First-principles data

crystal, space group, case, functional, remark, result
monoclinic GeSeS, "P2_1/c, monoclinic", "substitutional Al on the Ge site (Al_{Ge}), growth conditions giving the lowest defect formation energy", r2SCAN+rVV10 with HSE06 band edges, further charges may be stable, defect formation energy of the 0 charge state for E_F at the valence band edge 1.15 eV; defect formation energy of the -1 charge state for E_F at the valence band edge 1.91 eV
TaNb2B6, P6/mmm, "(10-13) surface, ending in 3 B over TaNb2", r2SCAN, -, "shift of the outer B atoms toward the vacuum, relative to the slab midplane -0.05 Å"
triclinic Hf3TiO8, "P-1, triclinic", "substitutional N on the O site (N_{O}), Wyckoff position 2i (0.04, 0.03, 0.62)", HSE06, further charges may be stable, ε(3+/+) − E_v 1.51 eV; E_c − ε(3+/+) 3.16 eV; ε(+/−) − E_v 1.76 eV; E_c − ε(+/−) 2.91 eV
orthorhombic CdSbS2Cl, "Pnma, orthorhombic", "substitutional Li on the Cd site (Li_{Cd}), growth conditions giving the lowest defect formation energy", r2SCAN with HSE06 band edges, -, formation energy for E_F in the middle of the band gap 0.15 eV